a bilayer of MoSiGeN4 (N-Si-N-Mo-N-Ge-N from the bottom) on WSi2N4 sliding from AbBcBbA BcCaCcB to AbBcBbA CaAbAaC stacking, sites lettered from the bottom, anions in capitals, strained to a common lattice / r2SCAN+rVV10 (remark: not checked against measurements) / lattice constant 2.917 Å / biaxial strain of the WSi2N4 layer 0.76 % / biaxial strain of the MoSiGeN4 (N-Si-N-Mo-N-Ge-N from the bottom) layer -0.85 % / magnitude of the electrostatic potential step across a lone MoSiGeN4 layer on this lattice 0.576 V / change in the electrostatic potential step (vacuum above minus below) -291.5 mV / switchable 2D polarization (half the magnitude of the change in the vertical dipole per area) 1.290 pC/m
Ga₂SeTe₂ monolayer, α-In₂Se₃ structure, selenium-gallium-tellurium-gallium-tellurium from the bottom, relaxed from a polar start, fourfold metal below and sixfold above / HSE06 on r2SCAN+rVV10 geometries (remark: not checked against measurements; rough, as the gap is nearly or fully closed; the polar form is unstable; another form is lower than the polar one) / valence band maximum relative to the vacuum above (at 0.26 of the way from Γ to M) -5.266 eV / conduction band minimum relative to the vacuum above (at Γ) -5.122 eV